PBE gives Cr3O8Si (#47) a ΔEf of -2.0 eV/atom. PBEsol gives Ba2TiNbTe6 (P-3m1) a ΔEf of -1.0 eV/atom. SevenNet-0 (machine-learned potential) predicts that AlCa2O6Ta (#123) has a ΔEf of -3.0 eV/atom. rev-vdW-DF2 gives O2PbZn (#129) a ΔEf of -1.2 eV/atom. r2SCAN predicts that O4SbV (#119) (remark: not the ground state; doubtful: it includes the strain energy of another functional's geometry) has a ΔEf of -2.0 eV/atom. PBE predicts that AlBNSb (#25) has a ΔEf of 0.0 eV/atom. r2SCAN+rVV10 predicts that N2NbTa (#6) (remark: doubtful: it includes the strain energy of another functional's geometry) has a ΔEf of -1.5 eV/atom. MACE-MPA-0 (machine-learned potential) predicts that Ga4HfO8 (#12) has a ΔEf of -2.4 eV/atom. r2SCAN+rVV10 gives Pd4Pt2Si3 (#38) a ΔEf of -0.7 eV/atom. PBE+U predicts that Cd2O8V3 (#12) has a ΔEf of -2.2 eV/atom. PBE+U gives Cs3F9MnNi2 (#194) a ΔEf of -2.8 eV/atom. PBEsol predicts that B3PSb2 (#119) has a ΔEf of 0.2 eV/atom. When Pt5Se4 (P21/c) is measured, the formation enthalpy is -242.7 kJ/mol (monoclinic, 298 K). TPSS gives luberoite (Pt5Se4) (remark: doubtful: it includes the strain energy of another functional's geometry) a ΔEf of -0.2 eV/atom. PET-OMat-S (machine-learned potential) gives GaSbSe2Te (#160) (remark: doubtful: it includes the strain energy of another functional's geometry) a ΔEf of -0.2 eV/atom. MACE-MPA-0 (machine-learned potential) gives B4C4CaZr (#83) a ΔEf of -0.3 eV/atom. LDA gives Cs2CdPbF6 (Fm-3m) a ΔEf of -2.8 eV/atom. PBE gives Bi2Cr3Fe3 (#187) a ΔEf of 0.5 eV/atom. PBEsol gives SnSiO4 (P2) a ΔEf of -2.1 eV/atom. PBE gives Pb2SnSSe2 (Immm) (remark: doubtful: it includes the strain energy of another functional's geometry) a ΔEf of -0.5 eV/atom. LDA gives Nb2Se6Ti (#148) a ΔEf of -1.0 eV/atom. SevenNet-l3i5 (machine-learned potential) predicts that AlGaN3Sc (#63) has a ΔEf of -1.0 eV/atom. r2SCAN predicts that Al3RuTa4 (#229) has a ΔEf of 0.0 eV/atom. PBEsol predicts that InN2Sc (#166) has a ΔEf of -1.2 eV/atom. Experimentally, LiNbO3 (R3c) has a formation enthalpy of -1338 kJ/mol. WC predicts that ferroelectric LiNbO3 has a ΔEf of -2.7 eV/atom.